We ran r2SCAN on YZn3 in Cmcm and found that its states at the Fermi level is 0.43 per eV per atom.